Q: What does DFT (PBEsol) give for TiZnGa (space group P6₃/mmc, No. 194) (remark: without LO-TO splitting)?
A: The top zone-centre optical mode is 267 cm-1.

Task: estimate the r2SCAN meta-GGA result for SrNiMnGe₂ (space group I4̄m2, No. 119) (-1.5% isotropic strain within the (110) plane).
Answer: net magnetization 0.65 Bohr magnetons per atom

Task: estimate the r2SCAN meta-GGA result for K₂MnFeC₆N₆ (space group Fm3̄m, No. 225).
Answer: ΔE_f -0.24 eV atom⁻¹

Q: What does MS0 give for Si₄CN₃ (space group Cmmm, No. 65)?
A: The volume is 9.1 Å3/atom.